Simulation summary

| formula | space group | system | method | result |
|---|---|---|---|---|
| Br1 Mg2 P1 | P6̄m2 | - | PBEsol | volume 24.2 Å³/atom |
| Mg3Zn2CdS3Se3 | Cm | - | PBE | mean distance from Zn to its 4 nearest neighbours 2.434 Å; mean distance from Cd to its 4 nearest neighbours 2.624 Å |
| Hf1 Re1 S2 Te2 | Imm2 | (110) facet, 5.3 Å thick layer | WC | calculated band gap 0.46 eV |
| MgCu2-type ZrV₂ | - | Ru_{V}, 1 in every 16 substituted | r²SCAN | substitution energy -2.46 eV |
| F4 Na1 Y1 | - | (112̄0) surface slab, ~8 Å slab cut parallel to {110} of the cubic parent structure, with Tl occupying the outermost Y sites | HSEsol | ionization potential 9.21 eV |
| Mn1 Se1 | R3̄m | - | PBE | lattice constant a 3.823 Å; lattice constant c 9.314 Å |
| P2 Te3 | Pnma | (010) facet, 3.8 Å thick layer | PBE | mean distance to the nearest neighbour 2.524 Å; distance between the film's outermost nuclei 3.402 Å; shortest distance between two atoms 2.518 Å |
| Pt2 Se6 Sn1 | C2/m | - | PBE+D3(BJ) | volume 21.5 Å³/atom |